## reaction Ni(iPr-amd)2* → Ni(iPr-amd)* + iPr-amd* on Ni/Si-terminated NiSi(111) precovered with 2.6 H per nm², 1.54 nm² cell, iPr-amd: N,N'-diisopropylacetamidinate
harmonic transition-state theory on rev-vdW-DF2 results
remark: this method missed its lab check on clean surfaces' barriers; the layer rearranges into a higher form than its reference, and a lower one may exist; may be too fast, as any rise to the separated fragments isn't counted
log10(kf/s⁻¹) at 200 °C: 11.7
log10(kf/s⁻¹) at 300 °C: 11.8
log10(kf/s⁻¹) at 400 °C: 12.0
log10(sr) at 300 °C, with sr the reactive sticking coefficient without blocking by the layer: 0.0

## cyclo[CH(SiH3)CHCHCHCH]* → (Cp)* + SiH3* on the Mo/Si-terminated tetragonal MoSi2(110) surface
harmonic transition-state theory on optB88-vdW//rev-vdW-DF2 results
remark: the same calculation in rev-vdW-DF2 missed its lab check on barriers; the barrier may be far too high, as the path may not begin at the reactant's lowest pose
log10(kf/s⁻¹) at 200 °C: 1.9
log10(kf/s⁻¹) at 300 °C: 4.0
log10(kf/s⁻¹) at 400 °C: 5.4
log10 kb (s⁻¹ per site, unit coverages) at 300 °C: 5.8
log10 of the probability of reaction per surface impingement from the gas at 300 °C: 0.0

## reaction AlH(dmap)* → Al(dmap)* + H* on Al-terminated Ni2Al3(10-11), dmap: 1-dimethylamino-2-propoxide
harmonic transition-state theory on rev-vdW-DF2 results
remark: this method missed its lab check on barriers
log10(kf/s⁻¹) at 200 °C: 8.3
log10(kf/s⁻¹) at 300 °C: 9.2
log10(kf/s⁻¹) at 400 °C: 9.8
log10 kb (s⁻¹ per site, unit coverages) at 300 °C: 8.7

## reaction CoCp(CO)2* → CoCp(CO)* + CO* on Co/Si-terminated CoSi(100) precovered with 14.1 Si per nm², A = 1.56 nm²
harmonic transition-state theory on rev-vdW-DF2 results
remark: this method missed its lab check on clean surfaces' barriers; the surface itself rearranges; only an estimate, as no saddle converged; may be too fast, as any rise to the separated fragments isn't counted
log10(kf/s⁻¹) at 200 °C: 10.8
log10(kf/s⁻¹) at 300 °C: 11.1
log10(kf/s⁻¹) at 400 °C: 11.3
log10 of the probability of reaction per surface impingement from the gas at 300 °C: 0.0

## HF* dissociation to F* + H* on Si-terminated TiSi2(111) (C54 structure) at a preadsorbed F density of 15.4 nm⁻², A = 1.36 nm²
harmonic transition-state theory on rev-vdW-DF2 results
remark: this method missed its lab check on clean surfaces' barriers; the surface itself rearranges; the layer rearranges into a lower form than its reference; the layer has a lower arrangement that the search missed; counts from the reactant's rearranged layer; may include a further rebuilding of the surface
log10(kf/s⁻¹) at 200 °C: 7.2
log10(kf/s⁻¹) at 300 °C: 8.0
log10(kf/s⁻¹) at 400 °C: 8.6

## reaction Ni(CH2CHCH2)(Cp)* → Ni(CH2CCH2)(Cp)* + H* on Ni-terminated δ-Ni2Si(100) (axes b < a < c) precovered with 3.8 Cl per nm², A = 1.05 nm²
harmonic transition-state theory on r2SCAN+rVV10//rev-vdW-DF2 results
remark: the same calculation in rev-vdW-DF2 missed its lab check on clean surfaces' barriers; the layer rearranges into a higher form than its reference, and a lower one may exist; may be too fast, as any rise to the separated fragments isn't counted
log10(kf/s⁻¹) at 200 °C: -0.6
log10(kf/s⁻¹) at 300 °C: 1.8
log10(kf/s⁻¹) at 400 °C: 3.5
log10(sr) at 300 °C, with sr the reactive sticking coefficient without blocking by the layer: 0.0

## dissociation step *Mo(CO)6 → *Mo(CO)5 + *CO on the (321) facet of Mo
harmonic transition-state theory on rev-vdW-DF2 results
remark: this method missed its lab check on barriers
log10(kf/s⁻¹) at 200 °C: 12.4
log10(kf/s⁻¹) at 300 °C: 12.5
log10(kf/s⁻¹) at 400 °C: 12.5
log10 kb (s⁻¹ per site, unit coverages) at 300 °C: 2.5

## surface step NH3* + Cl* → NH2* + HCl* on the Al/Cu-terminated (101) surface of θ-CuAl2
harmonic transition-state theory on rev-vdW-DF2 results
remark: this method missed its lab check on barriers
log10 of the site-normalized forward rate constant in s⁻¹ at unit coverages, 200 °C: -0.7
log10 of the site-normalized forward rate constant in s⁻¹ at unit coverages, 300 °C: 1.7
log10 of the site-normalized forward rate constant in s⁻¹ at unit coverages, 400 °C: 3.4
log10 kb (s⁻¹ per site, unit coverages) at 300 °C: 10.6

## the reaction CH3CH* → CH3C* + H* on Al-terminated NiAl(100)
harmonic transition-state theory on r2SCAN+rVV10//rev-vdW-DF2 results
remark: the same calculation in rev-vdW-DF2 missed its lab check on barriers
log10(kf/s⁻¹) at 200 °C: -0.5
log10(kf/s⁻¹) at 300 °C: 2.0
log10(kf/s⁻¹) at 400 °C: 3.7
log10 kb (s⁻¹ per site, unit coverages) at 300 °C: 0.6

## the reaction Ru(C2H5)Cp(CO)2* → Ru(CH3CH)Cp(CO)2* + H* on Ru(0001) precovered with 10.1 O per nm², 1.59 nm² cell
harmonic transition-state theory on optB88-vdW//rev-vdW-DF2 results
remark: the same calculation in rev-vdW-DF2 missed its lab check on clean surfaces' barriers; the barrier may be too high, as the path starts above the reactants' lowest state; may be too fast, as any rise to the separated fragments isn't counted
log10(kf/s⁻¹) at 200 °C: -0.9
log10(kf/s⁻¹) at 300 °C: 1.4

## dissociation of adsorbed CH2CN into adsorbed CHCN and H on the Hf/N-terminated HfN(100) surface
harmonic transition-state theory on RPBE//rev-vdW-DF2 results
log10(kf/s⁻¹) at 200 °C: -0.2
log10(kf/s⁻¹) at 300 °C: 2.1
log10(kf/s⁻¹) at 400 °C: 3.7
log10 kb (s⁻¹ per site, unit coverages) at 300 °C: 1.3

## transfer of CH3 from adsorbed Si(CH3)3(OC(CH3)(CHC(CH3)(O))) to the Cu(111) surface to leave adsorbed Si(CH3)2(OC(CH3)(CHC(CH3)(O)))
harmonic transition-state theory on r2SCAN+rVV10//rev-vdW-DF2 results
remark: the same calculation in rev-vdW-DF2 missed its lab check on barriers
log10(kf/s⁻¹) at 200 °C: -6.0
log10(kf/s⁻¹) at 300 °C: -2.9
log10(kf/s⁻¹) at 400 °C: -0.6
log10 kb (s⁻¹ per site, unit coverages) at 300 °C: -0.2
log10 of the probability of reaction per surface impingement from the gas at 300 °C: -10.1

## O2(ads) → 2 O(ads) on Cp-covered Rh(211) (1.7 Cp nm⁻²), A = 1.78 nm²
harmonic transition-state theory on optB88-vdW//rev-vdW-DF2 results
remark: the same calculation in rev-vdW-DF2 missed its lab check on clean surfaces' barriers; it may split as it lands; the search may have missed a lower arrangement of the layer
log10(kf/s⁻¹) at 200 °C: 11.4
log10(kf/s⁻¹) at 300 °C: 11.7
log10(kf/s⁻¹) at 400 °C: 11.9

## reaction Ir(C2H4)2(acac)* → Ir(C2H4)2* + acac* on Ir(111) precovered with 7.4 Si per nm², 1.61 nm² cell, acac: acetylacetonate
harmonic transition-state theory on optB88-vdW//rev-vdW-DF2 results
remark: the same calculation in rev-vdW-DF2 missed its lab check on clean surfaces' barriers; may be too fast, as any rise to the separated fragments isn't counted
log10(kf/s⁻¹) at 200 °C: 9.2
log10(kf/s⁻¹) at 300 °C: 9.8
log10(kf/s⁻¹) at 400 °C: 10.2
log10 of the probability of reaction per surface impingement from the gas at 300 °C: 0.0

## reaction Zr(CH3O)(MeCp)(CH3)* → Zr(CH3O)(MeCp)* + CH3* on Al-terminated D023-ZrAl3(110)
harmonic transition-state theory on rev-vdW-DF2 results
remark: this method missed its lab check on barriers
log10(kf/s⁻¹) at 200 °C: 10.3
log10(kf/s⁻¹) at 300 °C: 10.8
log10(kf/s⁻¹) at 400 °C: 11.2
log10 kb (s⁻¹ per site, unit coverages) at 300 °C: 7.2

## the reaction Al(CH3)2Cl2* → Al(CH3)2Cl* + Cl* on Al/Cu-terminated η2-CuAl(001) (axes b < c < a)
harmonic transition-state theory on optB88-vdW//rev-vdW-DF2 results
remark: the same calculation in rev-vdW-DF2 missed its lab check on barriers; no saddle, as the path falls straight to the products
log10(kf/s⁻¹) at 200 °C: 12.1
log10(kf/s⁻¹) at 300 °C: 12.1
log10(kf/s⁻¹) at 400 °C: 12.1
log10 kb (s⁻¹ per site, unit coverages) at 300 °C: 11.4